Crystal  Symmetry  Theory  Theoretical bandgap energy [eV]
Rb2UI4Cl2  C2/m  r2SCAN+U  1.5
Ta$_{2}$Ru$_{3}$Sn$_{2}$  #160  HSE06 hybrid DFT  0.9
C$_{5}$H$_{9}$N$_{2}$O$_{4}$P  #4  r2SCAN+rVV10  3.3
CeCoGeH  #129  HSE06 hybrid DFT  0.0
Mo$_{4}$Ru  #12  r2SCAN meta-GGA  0.0
Na$_{3}$PaNp$_{2}$Te$_{6}$  #12  HSE06 hybrid DFT  0.0
C8H19N2O2PS2  P-1  HSE06 hybrid DFT  4.9
MgRhTeO6  P-31c  HSE06 hybrid DFT  0.7
Hf$_{2}$Mn$_{2}$Si$_{2}$C  #12  r2SCAN meta-GGA  0.0
ZrTiSnO6  P42nm  HSE06 hybrid DFT  3.7
PaVO$_{4}$  #65  HSE06 hybrid DFT  2.4
Mn2FeTa6O18  C2/m  HSE06 hybrid DFT  2.7